Computed values

Task: estimate the harmonic transition-state theory on RPBE//rev-vdW-DF2 result for the elementary step Ta(CH$_{3}$)$_{2}$(NH$_{2}$)Cl$_{2}$* → Ta(CH$_{3}$)$_{2}$(NH)Cl$_{2}$* + H* on the N-terminated (10$\bar{1}$1) surface of ε-phase TaN (remark: a reactant or product has no intact minimum).
Answer: log10 of the forward rate constant in s⁻¹ (200 °C) 2.1, log10 of the forward rate constant in s⁻¹ (300 °C) 4.2 and log10 of the forward rate constant in s⁻¹ (400 °C) 5.7

Task: estimate the r²SCAN result for an In atom (with a share of the trapped electrons; neighbours O at 2.24, 2.32, 2.48 and 2.54 Å; H at 2.06 Å; nearest metal In at 2.82 Å; 2.06 Å from the defect) at an O vacancy holding one H (charge -1; as H on metal; the missing O was bonded to 1 In and 2 Zn; nearest metals Zn at 1.8 Å, Zn at 2.0 Å, In at 2.2 Å, In at 3.2 Å and Zn at 3.3 Å) in In-Zn-O in the amorphous phase (In:Zn at. ratio 1:2) (remark: a learned potential made the glass; it may ionize in a larger cell; metals trap two of the electrons, and in HSE06 such forms are almost never as stable as charge +1).
Answer: gain of s electrons in the atom's sphere (relative to the same atom without the defect) 0.17